Calculated properties

crystal, space group, case, method, remark, result
NiSi, Pnma, "free-standing 1.09 nm diameter [100] nanowire, 40 atoms per repeat, as Ni20Si20", DFT-r2SCAN, -, share of the bulk's bonds lost in the ideal cut (bonds of up to 2.72 Å) 20 %; share of undercoordinated atoms in the ideal cut 60 %
"partially Cl-substituted Si(100)-(2×1):H (one H per dimer atom, 5.1 H nm⁻² exchanged for Cl)", -, "removal of one surface atom as SiCl4(g), 1.18 nm² cell", HSE06//r²SCAN+rVV10, not checked against measurements; an upper bound, "removal energy (at the easiest site found, with any ligands taken from the surface) 5.53 eV"
amorphous Si3N4 with 4.3 NH2 and 4.3 NH per nm², -, "reaction C5HF6O2* + H2O → Hhfac + OH* at a full inhibitor layer of hexafluoroacetylacetone (enol) (bound by Hhfac + NH2* → C5HO2F6* + NH3; 1.7 per nm²), 1.16 nm² cell", ωB97M-V//r²SCAN+rVV10, r2SCAN+rVV10 missed its lab check on layers' densities and losses; its edge-sharing tetrahedra may be unusually reactive; one patch of a glass that a learned potential made; the slab has a lower form, activation barrier (from the adsorbed state) 1.29 eV; transition-state energy (relative to the separated reactants) 0.97 eV; reaction energy (from the separated reactants to the adsorbed products) -0.57 eV; reaction energy (from the separated reactants to the separated products) 0.40 eV; desorption energy of the gaseous product 0.97 eV
α-Al2O3, R-3c, "interstitial Fe, charge 0, spin 1, about S6 symmetry", r²SCAN on HSE06 geometries, -, net spin on all the Al atoms -0.06 electrons; net spin on all the Fe atoms 1.92 electrons; net spin on all the O atoms 0.14 electrons
clean (001) surface of C54-type TiSi₂, -, "reaction MoCl5 → MoCl3* + Cl* + Cl* (in which further bonds part too), 1.57 nm² cell", rev-vdW-DF2//r²SCAN+rVV10, not checked against measurements; other bonds change too; the slab has a lower form, reaction energy (from the separated reactants to the adsorbed products) -7.39 eV
an extra Zn atom in amorphous CaMgSi2O6, -, "charge +1, mean over cells' lowest sites", DFT-r2SCAN, this method missed its lab check; a learned potential made the glass, distance from Zn to its nearest atom 2.03 Å
anosovite-type Ta₃N₅, -, "point defect W_Ta, on the 8f site with 6 N neighbours at a mean 2.09 Å", r²SCAN with HSE06 band edges, such peaks were too low in GaN, emission peak if radiative (hole capture at charge 0) 1.81 eV
5-layer stack of WSe2 in AbA BcB CaC AbA BaB stacking, -, "sites lettered from the bottom, anions in capitals", optB86b-vdW, not checked against measurements, mean electrostatic potential at layer 2's atoms minus layer 1's (from the bottom) -41.1 mV; mean electrostatic potential at layer 3's atoms minus layer 2's (from the bottom) -50.8 mV; mean electrostatic potential at layer 4's atoms minus layer 3's (from the bottom) -50.2 mV; mean electrostatic potential at layer 5's atoms minus layer 4's (from the bottom) -9.8 mV
midpoint of the γ-line for 1/6[112̄] slip on (111) in a disordered fcc Cu₀.₅Pt₀.₅ solid solution, -, without segregation, DFT-r2SCAN, rough, expansion normal to the fault 0.06 Å
the reaction WO2Cl2(g) + 5/2 Si2H6(g) → WSi2(s) + SiCl2(g) + 2 SiO(g) + 15/2 H2(g), -, -, RPBE//rev-vdW-DF2, "this method missed its lab check, putting depositions too far uphill", electronic reaction energy 2.40 eV; reaction free energy with each gas at 1 bar (200 °C) -1.75 eV; reaction free energy with each gas at 1 bar (300 °C) -2.54 eV; reaction free energy with each gas at 1 bar (400 °C) -3.32 eV
OH-terminated amorphous SiO₂ (4.1 OH nm⁻²), -, "reaction O-H* + HfCp(NMe2)3 → O-Hf(C5H5)(NMe2)2* + HNMe2 (HfCp(NMe2)3 = (cyclopentadienyl)tris(dimethylamido)hafnium) at a full inhibitor layer of acetic acid (bound by AcOH + OH* → C2H3O2* + H2O; 3.4 per nm²), less one molecule per cell,, 1.45 nm² cell, gas at 10 Pa", transition-state theory on optB88-vdW//r²SCAN+rVV10, "not checked against measurements; from a constrained structure, not a true saddle; one patch of a glass that a learned potential made; the slab has a lower form; with estimated vibrations", Arrhenius activation energy of the reaction from the adsorbed state (250 °C) 0.56 eV; log10 of the rate constant of the reaction from the adsorbed state in s⁻¹ (250 °C) 4.9; log10 of the reverse rate constant in s⁻¹ (250 °C) 1.8; log10 of the reaction probability per collision (250 °C) -3.7
gas-phase reaction Ge(OH)2 → Ge(OH) + OH, -, -, CCSD(T)//PBE0-D3(BJ), not checked against measurements, bond dissociation enthalpy at 298 K 444.1 kJ/mol
reaction Ni(tmeda)Cl2(g) + 5/2 AlH(CH3)2(g) → NiAl(s) + 5/6 Al(CH3)3(g) + 2/3 AlCl3(g) + tmeda(g) + 5/2 CH4(g), -, tmeda: tetramethylethylenediamine, optB88-vdW//rev-vdW-DF2, "this method missed its lab check, putting depositions too far uphill", electronic reaction energy -5.18 eV; reaction free energy with each gas at 1 bar (200 °C) -5.67 eV; reaction free energy with each gas at 1 bar (300 °C) -5.81 eV; reaction free energy with each gas at 1 bar (400 °C) -5.93 eV
"first transition state in the aqueous cleavage of the Si-Si bond of SiF2-Si on an edge of a ten-atom cage cut from silicon and capped with H, as on a (100) face (a cluster model of silicon) by HF2⁻", -, "3 further explicit waters, etchant at 1 mol/L, associative path; at this point: Si-F forms", B3LYP-D4/C-PCM, -, Si-Si distance (bond to the leaving group) 2.344 Å; magnitude of the imaginary frequency 102 cm-1; Si-F distance (forming bond) 2.399 Å; angle between the forming bond and the bond to the leaving group 82 degrees
ZnTe, -, "point defect Cd_Zn, neutral, 1e20 defects/cm³", HSE06 (partly with r²SCAN force constants) + T-matrix and Boltzmann transport, the same calculation in r2SCAN missed its lab check; a lower structure may have been missed; this charge state may not be the stable one, lattice thermal conductivity at 300 K (with only the defect's mass change) 16.6 W/(m K); lattice thermal conductivity at 300 K (with only the defect's force-constant change) 16.7 W/(m K)
amorphous InGaZnO₄ (a-InGaZnO₄), -, "In atom (bonded to 5 O; 3.69 Å from the defect) at an O vacancy holding one H (charge -1; as H on metal; the missing O was bonded to 1 In, 1 Ga and 1 Zn; nearest metals Ga at 1.4 Å, In at 1.7 Å, Zn at 2.2 Å, Zn at 3.3 Å and In at 3.5 Å)", LAK on r²SCAN geometries, "such values missed their lab check, which had only other elements; a learned potential made the glass; metals trap two of the electrons, and in HSE06 such forms are almost never as stable as charge +1", quadrupole coupling C_Q of ¹¹⁵In 266 MHz